First-principles data

We ran r2SCAN on a (001)-oriented film of aluminum nitride (AlN) (about 8 Å thick, with In for the outermost Al) and found that its VBM depth below vacuum is 1.8 eV.

When GeSi2N4 [P21/m] is calculated with PBE, the calculated band gap Eg is 3.4 eV.